gas-phase reaction RuCl₄ + HI → RuCl₃I + HCl by ωB97X-D3(BJ) -> d(H–I) of the reacting bond in the second reactant 1.61 angstrom, Mayer bond index for the H-I bond that reacts in the second reactant 0.99